formula; symmetry; functional; remark; formation enthalpy [eV/atom]
Ge3 Pd6 Si3 Ti1; P-6m2, hexagonal; DFT-PBEsol; -; -0.38
ordered CrSe0.5Te0.5; P-3m1, trigonal; DFT-PBEsol; doubtful: it includes the strain energy of another functional's geometry; -0.04
MnGaSe2I; P2/m; DFT (r2SCAN); -; -0.52
LuTaO4; Pc; RPBE; -; -3.10